{"compound": "LaNi₇O₁₂", "space_group": "Im-3", "system": "at 9 GPa", "method": "r2SCAN", "remark": "doubtful", "DOS near EF (about ±0.4 eV) [states/eV per atom]": 0.279, "spin polarization near the Fermi level [%]": 4.54}
{"compound": "Ta2RuPt", "space_group": "Cmmm", "method": "WC", "DOS near EF (about ±0.4 eV) [states/eV per atom]": 0.593}
{"compound": "O₉Sc₂Sr₃Ti", "space_group": "P-3m1", "method": "r2SCAN", "DOS near EF (about ±0.4 eV) [states/eV per atom]": 0.660}
{"compound": "Bi₂P₂Ti₃Zr", "space_group": "P-3m1", "system": "4% unlike-species pairs, P3m1 ordering", "method": "r2SCAN", "remark": "doubtful: a label or description may not fit the structure that was computed", "DOS near EF (about ±0.4 eV) [states/eV per atom]": 0.477, "relative energy vs. the P3m1 ordering with 27% heteroatomic pairs [meV/atom]": 2.582}
{"compound": "B₁₆Ca₃Mg", "space_group": "Pm", "method": "PBEsol", "DOS near EF (about ±0.4 eV) [states/eV per atom]": 0.028}
{"compound": "CaRuPb2O6", "space_group": "R-3", "system": "R-3 order with 57% unlike pairs", "method": "HISS", "remark": "doubtful: the run may have ended in a false, metastable or unconverged electronic or spin state", "DOS near EF (about ±0.4 eV) [states/eV per atom]": 0.177, "spin polarization near the Fermi level [%]": 95.40}
{"compound": "CuFeSi", "space_group": "Cmcm", "system": "at 8 GPa", "method": "PBEsol", "DOS near EF (about ±0.4 eV) [states/eV per atom]": 0.538, "maximum local spin moment [Bohr magnetons]": 1.365}
{"compound": "Al₄In₂N₃P₃", "space_group": "P3m1", "system": "with the lattice vectors of In₂Al₄N₃As₃", "method": "HSE06", "DOS near EF (about ±0.4 eV) [states/eV per atom]": 0.032}
{"compound": "AgPo₂Y", "space_group": "P4/mmm", "method": "LDA", "DOS near EF (about ±0.4 eV) [states/eV per atom]": 0.341}
{"compound": "CoFeGe₄Y₂", "space_group": "C2", "method": "PBEsol", "DOS near EF (about ±0.4 eV) [states/eV per atom]": 0.732}
{"compound": "Co3Pd2", "space_group": "R-3m", "system": "no spin", "method": "SOGGA11", "DOS near EF (about ±0.4 eV) [states/eV per atom]": 2.348}
{"compound": "CGeSi₄Sn₂", "space_group": "P1", "system": "33% unlike-species pairs, Cm ordering", "method": "PBEsol", "DOS near EF (about ±0.4 eV) [states/eV per atom]": 0.268, "relative energy vs. the Cm ordering with 100% heteroatomic pairs [meV/atom]": -5.151}
{"compound": "Cu₃W", "space_group": "Pmmn", "system": "with the lattice vectors of WNi₃", "method": "LDA", "DOS near EF (about ±0.4 eV) [states/eV per atom]": 0.749}
{"compound": "Co₂N (dicobalt nitride)", "space_group": "Pnnm", "method": "r2SCAN+SOC", "DOS near EF (about ±0.4 eV) [states/eV per atom]": 0.819}
{"compound": "BiPd₅", "space_group": "Cmme", "system": "+1.5% uniaxial strain parallel to [100]", "method": "PBEsol", "DOS near EF (about ±0.4 eV) [states/eV per atom]": 0.783, "total energy per atom referenced to zero strain [meV/atom]": 1.283, "uniaxial stress σ (positive in tension) [GPa]": 1.655}
{"compound": "Se₁₀Ti₄Zr", "space_group": "P-3m1", "method": "rVV10", "DOS near EF (about ±0.4 eV) [states/eV per atom]": 0.399}
{"compound": "S₂Se₆Sn₃V", "space_group": "P3m1", "method": "N12", "DOS near EF (about ±0.4 eV) [states/eV per atom]": 0.341, "spin polarization near the Fermi level [%]": 64.99, "maximum local spin moment [Bohr magnetons]": 1.337}
{"compound": "ClISc", "space_group": "P1", "method": "SG4", "remark": "doubtful: the average over energy may be far from the value at the Fermi level itself, and can even change the other way", "DOS near EF (about ±0.4 eV) [states/eV per atom]": 0.675}
{"compound": "Al₈CoNi₂", "space_group": "P-1", "system": "with the lattice vectors of CoNi₂Sn₈", "method": "AM05", "DOS near EF (about ±0.4 eV) [states/eV per atom]": 0.623}
{"compound": "Ag₃Mn", "space_group": "P4/mmm", "system": "sheared by +3.6% between the [110] and [001] axes", "method": "r2SCAN", "DOS near EF (about ±0.4 eV) [states/eV per atom]": 0.407, "maximum local spin moment [Bohr magnetons]": 4.271}
{"compound": "Co₄HfSc₃", "space_group": "Pmmm", "system": "ferromagnetic (100) sheets with alternating magnetization", "method": "PBEsol", "DOS near EF (about ±0.4 eV) [states/eV per atom]": 0.667, "maximum local spin moment [Bohr magnetons]": 0.194, "energy relative to the ferromagnetically initialized state [meV per Co atom]": 5.74}
{"compound": "OSSb₂Ta₂", "space_group": "P-1", "method": "WC", "DOS near EF (about ±0.4 eV) [states/eV per atom]": 0.462}
{"compound": "NiO₄Sb", "space_group": "I4₁md", "system": "with the lattice vectors of NiPO₄", "method": "r2SCAN", "DOS near EF (about ±0.4 eV) [states/eV per atom]": 0.102, "spin polarization near the Fermi level [%]": 99.75, "maximum local spin moment [Bohr magnetons]": 0.873}
{"compound": "As₂AuBa₂Cu", "space_group": "C2/m", "system": "sheared by +0.75% between the [010] and [100] axes", "method": "PBEsol", "DOS near EF (about ±0.4 eV) [states/eV per atom]": 0.187, "total energy per atom referenced to zero strain [meV/atom]": 0.157, "shear stress component [GPa]": 0.260}